1. Ge3 O8 Si1 (Immm, #71), neutral missing O atom (site 2 of 3), 36-atom cell: r²SCAN mean outward shift of the defect site's first shell of neighbours -0.166 Å, largest shift of a host atom 0.647 Å
2. HfTiSi2 (P21/m), neutral Ti vacancy, 32-atom cell: PBE mean outward shift of the defect site's first shell of neighbours -0.062 Å, largest shift of a host atom 0.110 Å
3. Al1 C1 Mo4 P2 (P-3m1, #164), neutral missing Mo atom (next to 3 C), 32-atom cell: PBE mean outward shift of the defect site's first shell of neighbours -0.085 Å, largest shift of a host atom 0.135 Å
4. Pt3 S1 Se5 (P3m1, #156), neutral missing Pt atom (site 2 of 3), 36-atom cell: PBE+D3(BJ) mean outward shift of the defect site's first shell of neighbours 0.044 Å, largest shift of a host atom 0.197 Å
5. Ga3 Y1 (P63/mmc, #194), neutral missing Ga atom, 24-atom cell: PBEsol mean outward shift of the defect site's first shell of neighbours -0.028 Å, largest shift of a host atom 0.094 Å
6. Ga3Li (R-3m), neutral Ga-on-Li antisite, under -1.6% of biaxial strain in the (111) plane, 36-atom cell: PBE mean outward shift of the defect site's first shell of neighbours 0.039 Å, largest shift of a host atom 0.055 Å
7. MoSeTe (P-6m2), neutral Se-on-Mo antisite (next to 6 Se), 24-atom cell: rev-vdW-DF2 mean outward shift of the defect site's first shell of neighbours 0.121 Å, largest shift of a host atom 0.184 Å
8. Mg1 S3 Zn2 (P3m1, #156), neutral missing Zn atom (site 2 of 2), 24-atom cell: PBEsol mean outward shift of the defect site's first shell of neighbours -0.020 Å, largest shift of a host atom 0.133 Å